{"compound": "Hf2Zr2N3", "space_group": "R3m, #160", "system": "-0.8% axial strain in the [0001] direction", "method": "PET-MAD-S 1.6 (machine-learned potential)", "energy relative to the unstrained cell [meV/atom]": 0.838, "uniaxial stress, positive in tension [GPa]": -2.426}
{"compound": "TaHf7N4", "space_group": "P3m1, #156", "system": "(0001) biaxial strain, ε∥ = +1.6%, ε⊥ = 0", "method": "PET-OMat-S (machine-learned potential)", "energy relative to the unstrained cell [meV/atom]": 9.763, "mean in-plane stress, positive in tension [GPa]": 6.173}
{"compound": "Fe3CoSi4", "space_group": "R3", "system": "+2.4% biaxial strain in the (0001) plane", "method": "r²SCAN", "remark": "doubtful", "energy relative to the unstrained cell [meV/atom]": 16.48, "mean in-plane stress, positive in tension [GPa]": 9.786}
{"compound": "ScBiS3", "space_group": "R3c", "system": "+1% biaxial strain in the (0001) plane", "method": "GGA-PBEsol", "energy relative to the unstrained cell [meV/atom]": 1.441, "mean in-plane stress, positive in tension [GPa]": 1.025}
{"compound": "Ba2Pd6GaAs", "space_group": "R-3m", "system": "-1.5% uniaxial strain along [0001]", "method": "MACE-MPA-0 (machine-learned potential)", "energy relative to the unstrained cell [meV/atom]": 0.658, "uniaxial stress, positive in tension [GPa]": -0.628}
{"compound": "ordered Al0.5Ga0.5Te", "space_group": "P4/nmm, #129", "system": "(001) in-plane biaxial strain of -0.5%", "method": "GGA-PBEsol", "energy relative to the unstrained cell [meV/atom]": 0.566, "mean in-plane stress, positive in tension [GPa]": -0.710}
{"compound": "CsKIn2F6", "space_group": "R3, #146", "system": "(10-10) in-plane biaxial strain of +0.8%", "method": "GGA-PBEsol", "energy relative to the unstrained cell [meV/atom]": 0.094, "mean in-plane stress, positive in tension [GPa]": 0.310}
{"compound": "Sr2Rh2GeSi", "space_group": "P4mm, #99", "system": "(001) in-plane biaxial strain of -3%", "method": "LDA", "remark": "doubtful: it relaxed to a cell whose proportions differ from the given one's by over 8%", "energy relative to the unstrained cell [meV/atom]": 16.64, "mean in-plane stress, positive in tension [GPa]": -4.303}
{"compound": "YLuN2", "space_group": "P-3m1", "system": "+1.2% biaxial strain in the (0001) plane", "method": "GGA-PBEsol", "energy relative to the unstrained cell [meV/atom]": 4.655, "mean in-plane stress, positive in tension [GPa]": 4.638}
{"compound": "BaSrIrMg", "space_group": "R3m, #160", "system": "(0001) in-plane biaxial strain of +1.2%", "method": "MACE-MPA-0 (machine-learned potential)", "energy relative to the unstrained cell [meV/atom]": 2.504, "mean in-plane stress, positive in tension [GPa]": 0.892}
{"compound": "VCoNiSi3", "space_group": "R3m, #160", "system": "+2.25% axial strain in the [1-100] direction", "method": "SevenNet-0 (machine-learned potential)", "energy relative to the unstrained cell [meV/atom]": 2.724, "uniaxial stress, positive in tension [GPa]": 2.978}
{"compound": "La2Ir3CuGa4", "space_group": "P-4m2", "system": "-2% biaxial strain in the (110) plane", "method": "HSE06", "remark": "doubtful", "energy relative to the unstrained cell [meV/atom]": 1.231}